Crystal & Symmetry & System & Theory & Remark & Result \\
\hline
lanthanum-doped HfO2 in the polar Pca2_1 phase, La on 6.25% of cation sites with compensating V_O on 1.56% of O sites & - & (001) film, -2% epitaxial strain, one Hf30La2O63 SQS supercell & DFT (LDA) & not checked against measurements & lattice constant a 5.107 Å; b-axis lattice parameter 4.903 Å; cell length c 5.117 Å \\
monoclinic HfO2 & P21/c & Br migration by the interstitial mechanism, path: the lowest for long-range travel within one plane, charge +1 & DFT-r2SCAN & a rival form or path lies close; not checked against measurements & activation volume for migration (positive when the barrier increases with pressure) 3.9 Å³; dE_m/dε for in-plane biaxial strain, (001) plane (ε > 0 in tension) -210 meV/%; strain derivative of the migration barrier for uniaxial stress along [100] (tensile strain positive) 3 meV/% \\